DFT results

Formula & System & Method & Remark & Ga-Cl distance of the newly formed bond in the product [Å] & As-H distance of the newly formed bond in the product [Å] \\
\hline
GaAs(110), with one OH on each top Ga and one H on each top As & etch step *Ga + *AsH + HCl(g) + H2O(g) → *Ga-Cl + *AsH-H + H2O(g) (HCl splitting its H-Cl bond over Ga and AsH, with H2O as the proton's relay), 1.35 nm² cell & r2SCAN+rVV10 & the surface is metastable, as it has a lower form & 2.20 & 1.50 \\